Simulation summary

Within r2SCAN+rVV10, a random substitutional alloy of SnS1−xSex (x = 0.75) in Pnma is found to have an enthalpy of formation of -0.49 eV/atom.

Within r²SCAN, Cr3Si-type HgZr3 is found to have an enthalpy of formation of -0.22 eV/atom.

Within r²SCAN, P2Se2O9 in Cc is found to have an enthalpy of formation of -1.43 eV/atom.

Within r2SCAN+rVV10, V2SeS3 in C2/m is found to have an enthalpy of formation of -0.98 eV/atom.